We ran r2SCAN on Rh2Ta (Pnma) (at 300 kelvin) and found that its third-order anharmonic force in classically sampled thermal configurations as a percent of the harmonic force is 15, its four-phonon scattering as a percentage of all scattering of heat-carrying phonons is 6 and its wave-like tunneling share of κL in percent is 6.

When Sr2NiTeO6 (P21/c) (at 300 K) is calculated with r2SCAN+U, the third-order anharmonic force in classically sampled thermal configurations as a percent of the harmonic force is 15, the four-phonon scattering as a percentage of all scattering of heat-carrying phonons is 16 and the wave-like tunneling share of κL in percent is 17.

We ran r2SCAN on ordered Mg0.5Hg0.5S (Cm) (at 300 kelvin) and found that its third-order anharmonic force in classically sampled thermal configurations as a percent of the harmonic force is 25, its four-phonon scattering as a percentage of all scattering of heat-carrying phonons is 29 and its wave-like tunneling share of κL in percent is 10.

When CaMg2ZnF8 (Cmmm) (at 600 K) is calculated with r2SCAN, the third-order anharmonic force in classically sampled thermal configurations as a percent of the harmonic force is 29, the four-phonon scattering as a percentage of all scattering of heat-carrying phonons is 23 and the wave-like tunneling share of κL in percent is 27.